Computed values

Calculations on MgIn2Se2S2 (P1) with HSE06 (remark: doubtful: it includes the strain energy of another functional's geometry) yield a mixing enthalpy with respect to I-4 MgIn2Se4 and I-4 MgIn2S4 of 2.308 meV atom⁻¹.